[DD-r2SCAN] monoclinic HfO2, Hf-site Sr next to H at an interstitial site (Sr_Hf–H_i), lowest formation energy configuration for each q (remark: not checked against measurements): trace of the relaxation volume tensor for q = -1, E_F at the VBM = 14.0 Å^3, trace of the relaxation volume tensor for q = -1, E_F at the CBM = 12.7 Å^3, strain derivative of the defect formation energy, dE_f/dε, for biaxial tension in the (001) plane, q = -1, E_F at the VBM = -317 meV/%, ∂E_form/∂ε for [100] uniaxial loading with free lateral relaxation, tensile strain positive, charge -1, Fermi energy at the VBM = -133 meV/%
[ωB97X-D3(BJ)] product complex of the gas-phase abstraction Pt(MeCp)(CH3)3 + O → Pt(cyclo[C(CH2)CHCHCHCH])(CH3)3 + OH, triplet state: relative entropy at 298 K and 1 bar (vs. separated reactants) = -101.9 J/(mol K), overall charge on the first reactant's atoms by Hirshfeld (stockholder) partitioning = 0.18 e, net unpaired spin population on the atoms from the first reactant = 1.05
[HSE06] 4H-SiC (space group #186), C-site F next to Si-site vanadium, 4H polytype, charge +2, spin 1, on the hexagonal site of C and the quasi-cubic site of Si, about C1 symmetry, nucleus: Si with 4 C at 1.87 to 1.90 Å, 3.14 Å from the atom with the most spin, mean of 2 alike: Voronoi atomic spin population ρ = 0.010 electrons, integrated s spin density inside the atomic PAW sphere = 0.003 electrons, p-orbital spin population in the atom's PAW sphere = 0.005 electrons
[ωB97M-V//r2SCAN+rVV10 with a CCSD(T) cluster correction] β-Si3N4(0001) with 6.0 NH2 and 6.0 NH per nm², etch step (*N)2(*NH)Si(NH2) + HF(g) + H2O(g) → (*N)2(*NH)SiF + H2O(g) + NH3(g) (HF replacing NH2, with H2O as the proton's relay), 1.50 nm² cell (remark: r2SCAN+rVV10 missed its lab check on barriers; a lower path may exist): intrinsic barrier from the adsorbed state = 1.14 eV, energy of the TS referenced to the separated reactants = -0.14 eV, reverse activation barrier relative to the adsorbed products = 1.66 eV
[r²SCAN] interstitial Ti in amorphous Ni55W45, starting positions at the largest voids, after relaxation, mean over sites (remark: this method missed its lab check; a learned potential made the glass; single hops understate the barrier to diffusion): lowest single-hop migration barrier = 2.59 eV
[LAK on r2SCAN geometries] amorphous Ga-Zn oxide (Ga:Zn = 1:2), O atom (bonded to 1 Ga and 3 Zn at 1.90 to 2.23 Å), defect-free, quenched sample 6 (remark: such values missed their lab check; a learned potential made the glass): ¹⁷O quadrupolar coupling constant C_Q = -2.18 MHz
[RPBE + transition-state theory with a kT/h prefactor] Si dangling bond (two O neighbors and one Si neighbor) near the interface between SiO2 and Si0.75Ge0.25(110) pseudomorphically strained to Si, 1.4 Å into the amorphous SiO2 from interface 1, total charge 0, reaction: Si-H + HCl → Si-Cl + H2 (remark: one path at one site in one model; not checked against measurements): log10 of the ZPE-corrected forward rate constant in s⁻¹ at 125 °C = -2.2, log10 of the ZPE-corrected forward rate constant in s⁻¹ at 400 °C = 4.2
[r2SCAN molecular dynamics] initially bare Al(111), then modified (added Br: 3.6 per nm²), recoil ejection of Br from the surface, kick along the outward normal to the Br atom, which has 1 Br-Al bond to the surface and is outermost, 0.83 nm² cell at 0 K, one trajectory after a recoil of 3.5 eV, the departing fragment being the kicked atoms with any ligands that hung on them, less any that have broken away: rise of the departing fragment at 21.15 fs = 0.59 Å, rise of the departing fragment at 39.6 fs = 1.03 Å, rise of the departing fragment at 66.87 fs = 1.55 Å, rise of the departing fragment at 107.4 fs = 2.01 Å, rise of the departing fragment at 150.17 fs = 2.52 Å, rise of the departing fragment at 193.02 fs = 3.01 Å
[BEEF-vdW on rescaled rev-vdW-DF2 geometries] Sc in place of one Si atom in the top plane of the Si-terminated NiSi2(111) surface (remark: the same calculation in rev-vdW-DF2 missed its lab check on pure metals): substitutional formation energy E_form (Sc supplied by solid scandium, Si removed to solid silicon) = -0.84 eV, E_seg (vs. equivalent site 4.6 Å deep, negative when this site is preferred) = -0.25 eV
[r2SCAN with HSE06 band edges] MgAl2O4 spinel (space group Fd-3m), Ru on Mg's site (remark: a charge may not be stable; the carriers may be the host's own): highest stable charge state = 4 e
[RPBE//rev-vdW-DF2] reaction Ru(C6H6)(tmm)* → Ru(tmm)* + C6H6* on Ru(0001) precovered with 10.1 H per nm², 1.59 nm² cell, tmm: trimethylenemethane (remark: the search may have missed a lower arrangement of the layer; the clean surface's value is doubtful; DFT didn't follow the whole path): E_TS(covered) − E_TS(clean), both relative to the gas phase = -0.02 eV
[r2SCAN+rVV10 with HSE06 band edges] ordered Mg0.75Cd0.25Te (space group #215), Te-site I (I_Te), alloy with ordered site occupancies, growth conditions best suited to forming the defect, μ_I − μ_I(elemental) = -1.32 eV, μ_Te − μ_Te(elemental) = -1.03 eV (remark: not checked against measurements): charge-state +1 formation energy (E_F at the VB maximum) = -0.95 eV, charge-state -1 formation energy (E_F at the VB maximum) = 4.26 eV, energy of defect formation with the Fermi level at the gap centre = 0.43 eV
[TASK] missing oxygen atom with 2 added hydrogen atoms near the interface of o-Hf0.5Zr0.5O2(100) on a-SiO2, in the amorphous SiO2, 0.6 Å away from interface 1 (remark: one site in one model; the passivant doesn't stay bonded at the defect; includes a wider rearrangement of the stack; the same calculation in HSE06 missed its lab check): (+4/+2) charge transition level above the VBM of orthorhombic Hf0.5Zr0.5O2 = 2.76 eV
[TASK] Ga dangling bond with three N back-bonds and added SH near the SiO2 interface on the polar faces of Al0.25Ga0.75N, within Al0.25Ga0.75N at 0.6 Å from interface 1, formed by SiO2 and the metal-polar (0001) surface of Al0.25Ga0.75N (remark: one site in one model; shallow levels aren't counted; a lower structure may be missing; the passivant also bonds to other atoms; the passivant doesn't stay bonded at the defect; the defect moves or rebonds away from this site; a nearby site is lower; a lower state of another sort isn't counted; its depth differs with its charge): thermodynamically stable charge state for E_F at the Al0.25Ga0.75N valence band maximum = 2 e, lowest-energy charge state with the Fermi level at the Al0.25Ga0.75N CBM = 0.00 e
[BEEF-vdW on rev-vdW-DF2 geometries] bare Au(111) surface, ordered monolayer of the sulfonic acid C18H38O3S (R-SO3H → RSO3* + ½ H2, R = octadecyl), surface density 3.43 molecules per nm², 1 in each cell (remark: not checked against measurements; without the herringbone reconstruction): average reaction energy per adsorbate (uncoated surface and gas as reference, negative = favourable) = -1.01 eV, surface work function prior to functionalisation = 5.34 eV
[HSE06] c-Si, Au on a lattice site next to Ga on a lattice site (Au_Si–Ga_Si), total spin moment of 2 μB in the 0 charge state and 1 μB in the -1 charge state (remark: the spin is unsure; such values missed their lab check): emission FWHM at 0 K for electron capture in charge state 0 = 0.10 eV, photoluminescence linewidth at 0 K for recombination of a valence-band hole with the defect in charge state -1 = 0.11 eV
[r²SCAN] Ta2Si (space group I4/mcm), free-standing 0.64 nm diameter [001] nanowire, 10 atoms per repeat, as Ta6Si4 (remark: magnetic here, unlike the bulk, perhaps spuriously; functionals differ widely on its moments): max. site magnetic moment = 0.18 μ_B, minimum local magnetic moment (negative if antiparallel to the largest) = -0.18 μ_B, summed site magnetic moments Σm_i per 10-atom cell = 0.00 μ_B
[HSE06-D3(BJ)//r2SCAN+rVV10] fluorinated β-Ga2O3(010) (2.9 nm⁻² terminal F, 8.7 nm⁻² bridging F), etch step HCl(g) → Cl (on 1 Ga) + H (on 1 O) (HCl splitting its H-Cl bond, starting over Ga and O), A_cell = 1.37 nm² (remark: the surface is metastable, as it has a lower form): calculated initial thin-slab band gap including surface states = 4.51 eV, vacuum-aligned HOMO level of the starting slab = -9.85 eV, E_LUMO (slab, before reaction, vs. vacuum) = -5.34 eV, calculated transition-state bandgap of the thin slab with surface states = 4.48 eV, calculated post-reaction thin-slab bandgap (products adsorbed, surface states included) = 3.63 eV
[LAK on r2SCAN geometries] amorphous mixed oxide of indium, gallium and zinc in the atomic proportions 1:1:2, O atom (bonded to 1 In and 2 Ga at 1.87 to 2.11 Å), defect-free, melt-quenched sample 7 (remark: such values missed their lab check; a learned potential made the glass): ¹⁷O quadrupolar coupling constant C_Q = 5.98 MHz
[r2SCAN+rVV10] orthorhombic Sb2Se3 (space group Pnma), interstitial W: Bader charge of the W atom in charge state -3 = 0.71 e
[DD-PBE0 on r2SCAN+rVV10 geometries] Ba4Ti3O10 (space group Fmm2): calculated VBM–CBM gap = 3.84 eV
[PBEsol + defect scattering theory] Al3Zr (space group #221), C at an interstitial site next to a vacant Al site (C_i–Va_Al) (remark: not checked against measurements): residual resistivity increase per at.% of defects, dilute limit = 12.5 μΩ cm per at.%
[PBEsol with a finer k-mesh on r2SCAN+rVV10 geometries] polar Pca2_1 Hf0.5Zr0.5O2(001) slab between the Ta faces of two TaN(111) electrodes shorted together, film: 8 cation layers of ordered alloy, electrodes: rock-salt TaN strained to film, model: abrupt and single-domain, P reference: cubic fluorite, top interface: 1/2 H added per outermost cation, P direction: away from top (remark: the same calculation in HSE06 missed its lab check): electron barrier height for polarization directed away from the interface = 0.75 eV, electron barrier height for polarization directed toward the interface = 1.60 eV, φ_Bp at the interface where P points from the electrode into the film = 3.31 eV, depth of the valence-band maximum below the electrode Fermi level (P toward the interface) = 2.47 eV
[LAK on r2SCAN geometries] amorphous mixed oxide of indium, gallium and zinc in the atomic proportions 5:1:3, O atom (bonded to 1 In, 1 Ga and 1 Zn at 1.82 to 2.17 Å) (the higher in coupling of 2 such), defect-free, melt-quenched sample 6 (remark: such values missed their lab check; a learned potential made the glass): ¹⁷O quadrupolar coupling constant C_Q = 5.47 MHz
[LAK on r2SCAN geometries] amorphous mixed oxide of indium, gallium and zinc in the atomic proportions 3:2:1, O atom (bonded to 3 In and 1 Ga; 2.73 Å from the defect) at an O vacancy holding two H (charge 0; as two H on metals; the missing O was bonded to 2 In and 1 Ga; nearest metals Ga at 2.0 Å, In at 2.0 Å, In at 2.2 Å, Ga at 3.2 Å and Ga at 3.4 Å) (remark: such values missed their lab check; a learned potential made the glass): ¹⁷O quadrupolar coupling constant C_Q = 2.55 MHz
[TASK] substitutional P on the Si site near the Si(001) surface covered with HfSiO4, top interface HfSiO4/Si(001), no. 1, 3.2 Å on the Si side (remark: one site in one model; shallow levels aren't counted): defect charge stable across the Si bandgap = 1 e
[HISS + transition-state theory with r2SCAN prefactors] H interstitial in amorphous In-Ga-Zn-O (In:Ga:Zn = 2:2:1), 168-atom model no. 4 (remark: a learned potential made the glass; the activation energy is too high, to judge by measurements): log D (base 10, D in cm²/s) at 100 °C with E_F pinned at the CBM and trapping in the -1 charge state = -23.6, log D (base 10, D in cm²/s) at 200 °C with E_F pinned at the CBM and trapping in the -1 charge state = -19.1
[harmonic transition-state theory on RPBE//rev-vdW-DF2] TiCl4* → TiCl3* + Cl* over Al-terminated Al3Ti(110) in the presence of 7.1 CH3 per nm², slab cell with a surface area of 1.4 nm² (remark: the layer has a lower arrangement that the search missed; the surface itself rearranges; the layer rearranges into a higher form than its reference, and a lower one may exist; the search may have missed a lower arrangement of the layer; the layer is metastable; getting through the layer probably has a higher barrier; only an estimate, as no saddle converged; may be too fast, as any rise to the separated fragments isn't counted; the reactant is unbound in this method, so this means little): log10 of the rate constant of the forward reaction in s⁻¹ at 200 °C = -15.7, log10 of the rate constant of the forward reaction in s⁻¹ at 300 °C = -11.1, log10 of the rate constant of the forward reaction in s⁻¹ at 400 °C = -7.9
[PBEsol on HSE06 geometries] monoclinic ZrO2 (space group P21/c), Y on Zr's site next to interstitial H, charge -1, spin 1/2, about C1 symmetry, nucleus: Y with 7 O at 2.16 to 2.36 Å, part of the defect, 4.25 Å from the atom with the most spin (remark: hardly checked against measurements for such a metal; this charge is never the stable one; the isotropic part lacks core polarization): ⁸⁹Y isotropic hyperfine coupling constant = 0.00 MHz, Y-89 axial HFCC b (A∥ = a_iso + 2b) = -0.04 MHz
[TASK] N substituting for the Ge atom at a dangling-bond site (three Ge back bonds) near the GeO2/Ge(001) interface, located in Ge, interface 2 at a distance of 1.4 Å (remark: one site in one model; a metastable level in HSE06; the same calculation in HSE06 missed its lab check): (0/-1) charge transition level above the Ge VBM = 0.19 eV, (-1/-2) charge transition level above the Ge VBM = 0.26 eV
[PBEsol] zircon-type HfSiO4, diffusion of interstitial Fe, path: the lowest for long-range travel along one line, charge +3 (remark: not checked against measurements): activation barrier for hopping = 0.24 eV, volume of migration, defined as +∂E_m/∂p = 0.8 Å^3
[r²SCAN] Co occupying Al sites at the coincidence-lattice interface of RuAl(110) against Si-terminated SiC(111) of the 3C polytype, on the most open Al position, 1 solute per 1.64 nm², 13:20 surface-cell ratio, 16.1° in-plane rotation, SiC under 0.8% and -1.3% strain (remark: not checked against measurements; an idealized interface, with no sites tried inside the SiC): impurity segregation energy with respect to a substitutional lattice site in bulk RuAl (negative if bound) = -0.06 eV